orthorhombic GeO₅Pb₃ (Pmc2₁)
functional: DFT (r2SCAN)
magnetic moment: 0.00 μB per atom

monoclinic ClH₂In₂NO₂ (P2₁)
functional: HSE06+D3
magnetic moment: 0.00 μB per atom

cubic potassium gallium tin antimonide (K₂Ga₆Sn₇Sb₄) (F-43m)
functional: r2SCAN+rVV10
magnetic moment: 0.00 μB per atom

tetragonal calcium cobalt silicide (CaCoSi) (P4/nmm)
functional: DFT (r2SCAN)
magnetic moment: 0.00 μB per atom

tetragonal hafnium ruthenium silicide (HfRu₂Si₂) (I4/mmm)
functional: DFT (r2SCAN)
magnetic moment: 0.00 μB per atom

orthorhombic titanium nitride (Ti₅N₆) (Cmmm)
functional: DFT (r2SCAN)
magnetic moment: 0.00 μB per atom

tetragonal silver beryllium aluminum telluride (AgBe₂AlTe₄) (I-4)
functional: r2SCAN+rVV10
magnetic moment: 0.00 μB per atom

orthorhombic ZrIrGa₂ intermetallic (Cmcm)
functional: DFT (r2SCAN)
magnetic moment: 0.00 μB per atom

Rb3VO4 (Pnma)
functional: DFT (r2SCAN)
magnetic moment: 0.00 μB per atom

PdSbSe (P213)
functional: DFT (r2SCAN)
magnetic moment: 0.00 μB per atom

rhombohedral Cd₅Cl₁₀H₂MnO₂ (R-3m)
functional: HSE06+D3
magnetic moment: 0.25 μB per atom

tetragonal AsCoO₃Sr₂V (P4/nmm)
functional: DFT (r2SCAN)
remark: the magnetic order is undecided
magnetic moment: 0.00 μB per atom

monoclinic lead zinc tin oxide (PbZn₁₆Sn₇O₃₂) (C2/m)
functional: r2SCANh
magnetic moment: 0.00 μB per atom

monoclinic B₄C₄Li₂Mg (C2/c)
functional: r2SCAN+rVV10
magnetic moment: 0.00 μB per atom

Mg2Co2NiSi (Cmcm)
functional: DFT (PBEsol)
magnetic moment: 0.00 μB per atom

tetragonal BrF₄Na (I-4)
functional: DFT (r2SCAN)
magnetic moment: 0.00 μB per atom